Computed values

Within RPBE//rev-vdW-DF2, SiCl(CH3)2* → SiClCH3* + CH3* on Ni(111) is found to have a forward activation barrier from the adsorbed reactant of 0.72 eV.
the reaction MoO* → Mo* + O* on Mo(110) was studied in r2SCAN+rVV10//rev-vdW-DF2 (remark: the same calculation in rev-vdW-DF2 missed its lab check), where its forward activation barrier from the adsorbed reactant equals 0.21 eV.